Formula  Space group  System  Method  Remark  Result  measured
rhombohedral Bi2Se3  R-3m  -1.2% uniaxial strain along [11-20]  r2SCAN meta-GGA  -  computed smallest direct gap 0.633 eV  unstrained Bi2Se3 (rhombohedral, R-3m): band gap = 0.3 eV (single crystal)
Cu2GeS3  Imm2, no. 44  -0.75% axial strain in the [010] direction  HSE06 hybrid DFT  -  lowest optical phonon at the zone centre (negative if imaginary) 68.83 cm⁻¹  -
VRuCoPt  Pmmm, no. 47  -  DFT (PBEsol)  -  density of states within about 0.4 eV of the Fermi level 0.838 states/eV per atom; highest zone-centre vibration of the computed cell 281.7 cm⁻¹  -
Sc2PdAuAg2  Amm2, no. 38  -  SevenNet-l3i5 (machine-learned potential)  -  volume 18.5 Å³ per atom  -
SrZnTeO5  C2/c, no. 15  -  DFT (PBEsol)  -  mean electron effective mass 0.34 electron masses  -
Ta2TiN3  P-62c, no. 190  -  PET-OMat-S (machine-learned potential)  -  shear modulus (Hill average) 162.4 GPa; Young's modulus (Hill average) 406.3 GPa; elastic constant C11 466.5 GPa; elastic constant C12 186.5 GPa; elastic constant C13 140.9 GPa; elastic constant C33 581.3 GPa  -
GaO  Immm, no. 71  under 4 GPa  HSE06 hybrid DFT  -  computed band gap 3.36 eV  -
hexagonal LiO  -  uniaxial ε_[11-20] = -1.5%, ε⊥ = 0  WC  -  energy relative to the unstrained cell 0.964 meV/atom; uniaxial stress, positive in tension -2.592 GPa  -
TaTi3Si4  Pm, no. 6  -  DFT (PBEsol)  -  formation energy -0.78 eV per atom  -
Ra2LaMoO6  Fm-3m, no. 225  (001) plane strained biaxially by -1%  DFT (PBEsol)  without LO-TO splitting  highest zone-center phonon frequency 769 cm⁻¹  -
CdSnTe2  R-3m, no. 166  -  DFT (PBEsol)  -  volume 28.9 Å³ per atom  -
SrLa2S2F4  I4/mmm, no. 139  -  DFT (PBEsol)  -  volume 17.6 Å³ per atom  -